Simulation summary

Compound  Symmetry  Functional  Result
MgPd2Sn  Fm-3m, no. 225  r²SCAN  averaged Mg self-IFC 81 N/m; averaged Pd self-IFC 59 N/m; averaged Sn self-IFC 126 N/m
Li2Te2O5  P21/c  r2SCAN+rVV10  averaged Li self-IFC 66 N/m; averaged Te self-IFC 451 N/m; averaged O self-IFC 203 N/m
ZnCo2SbO6  P1, no. 1  r2SCAN+U  averaged Zn self-IFC 128 N/m; averaged Co self-IFC 251 N/m; averaged Sb self-IFC 543 N/m; averaged O self-IFC 209 N/m
Mg3WO6  R-3, no. 148  r²SCAN  averaged Mg self-IFC 152 N/m; averaged W self-IFC 662 N/m; averaged O self-IFC 237 N/m
La3BiO7  Cmcm, no. 63  r²SCAN  averaged La self-IFC 174 N/m; averaged Bi self-IFC 478 N/m; averaged O self-IFC 140 N/m
As2O2Cl6  P21/c  r2SCAN+rVV10  averaged As self-IFC 462 N/m; averaged O self-IFC 272 N/m; averaged Cl self-IFC 105 N/m
Ti5AlSb2  I4/mcm, no. 140  r²SCAN  averaged Ti self-IFC 135 N/m; averaged Al self-IFC 166 N/m; averaged Sb self-IFC 176 N/m
MgCrN2  P63/mmc, no. 194  r²SCAN  averaged Mg self-IFC 207 N/m; averaged Cr self-IFC 432 N/m; averaged N self-IFC 295 N/m
YMnTe3  P21/m, no. 11  r2SCAN+rVV10  averaged Y self-IFC 81 N/m; averaged Mn self-IFC 75 N/m; averaged Te self-IFC 75 N/m
PtIn6Si2O9  Fm-3m, no. 225  r²SCAN  averaged Pt self-IFC 302 N/m; averaged In self-IFC 160 N/m; averaged Si self-IFC 668 N/m; averaged O self-IFC 235 N/m
Ba3SiS5  I4/mcm, no. 140  r2SCAN+rVV10  averaged Ba self-IFC 66 N/m; averaged Si self-IFC 319 N/m; averaged S self-IFC 115 N/m
Ag2Ga2TeS3  C2, no. 5  r²SCAN  averaged Ag self-IFC 43 N/m; averaged Ga self-IFC 159 N/m; averaged Te self-IFC 133 N/m; averaged S self-IFC 136 N/m
Bi4In2S9  P-3c1  r2SCAN+rVV10  averaged Bi self-IFC 95 N/m; averaged In self-IFC 101 N/m; averaged S self-IFC 86 N/m
MnSb2F12  P-1  r2SCAN+U+rVV10  averaged Mn self-IFC 157 N/m; averaged Sb self-IFC 799 N/m; averaged F self-IFC 164 N/m
BaPd(SeO3)2  C2/c, no. 15  r²SCAN  averaged Ba self-IFC 82 N/m; averaged Pd self-IFC 348 N/m; averaged Se self-IFC 524 N/m; averaged O self-IFC 227 N/m
Sr3Ge2O7  I4/mmm, no. 139  r²SCAN  averaged Sr self-IFC 139 N/m; averaged Ge self-IFC 374 N/m; averaged O self-IFC 182 N/m
Nb2FePtSn2  I-42d, no. 122  r²SCAN  averaged Nb self-IFC 205 N/m; averaged Fe self-IFC 202 N/m; averaged Pt self-IFC 237 N/m; averaged Sn self-IFC 197 N/m
Ba3PdSn2O9  P-3m1, no. 164  r²SCAN  averaged Ba self-IFC 115 N/m; averaged Pd self-IFC 436 N/m; averaged Sn self-IFC 388 N/m; averaged O self-IFC 153 N/m
Mn5B3  I4/mcm, no. 140  r²SCAN  averaged Mn self-IFC 246 N/m; averaged B self-IFC 198 N/m
CaGaF5  C2/c  r²SCAN  averaged Ca self-IFC 147 N/m; averaged Ga self-IFC 383 N/m; averaged F self-IFC 129 N/m
Cs3Ti2Br9  Cmc21, no. 36  r2SCAN+U+rVV10  averaged Cs self-IFC 23 N/m; averaged Ti self-IFC 145 N/m; averaged Br self-IFC 59 N/m
Ba2CuO2F  R-3m, no. 166  r²SCAN  averaged Ba self-IFC 100 N/m; averaged Cu self-IFC 207 N/m; averaged O self-IFC 156 N/m; averaged F self-IFC 29 N/m
Sr2C3  Fdd2, no. 43  r²SCAN  averaged Sr self-IFC 98 N/m; averaged C self-IFC 425 N/m
MnB4  Pnnm  r²SCAN  averaged Mn self-IFC 404 N/m; averaged B self-IFC 281 N/m
InCl3  C2/m, no. 12  r2SCAN+rVV10  averaged In self-IFC 167 N/m; averaged Cl self-IFC 83 N/m
KCN7  P21/c, no. 14  r²SCAN  averaged K self-IFC 31 N/m; averaged C self-IFC 824 N/m; averaged N self-IFC 648 N/m
AgCuIn2Sn2S8  Imm2, no. 44  r²SCAN  averaged Ag self-IFC 64 N/m; averaged Cu self-IFC 34 N/m; averaged In self-IFC 127 N/m; averaged Sn self-IFC 161 N/m; averaged S self-IFC 126 N/m
Mg2Al2Se5  P-3m1, no. 164  r2SCAN+rVV10  averaged Mg self-IFC 76 N/m; averaged Al self-IFC 165 N/m; averaged Se self-IFC 121 N/m
SrZrWO6  P-31c, no. 163  r²SCAN  averaged Sr self-IFC 90 N/m; averaged Zr self-IFC 363 N/m; averaged W self-IFC 616 N/m; averaged O self-IFC 223 N/m
CuCoPdO4  Imma  r2SCAN+U  averaged Cu self-IFC 89 N/m; averaged Co self-IFC 457 N/m; averaged Pd self-IFC 555 N/m; averaged O self-IFC 241 N/m
HfAu3  Pmmn, no. 59  r²SCAN  averaged Hf self-IFC 128 N/m; averaged Au self-IFC 111 N/m
BaMg2S3  Immm, no. 71  r²SCAN  averaged Ba self-IFC 55 N/m; averaged Mg self-IFC 94 N/m; averaged S self-IFC 97 N/m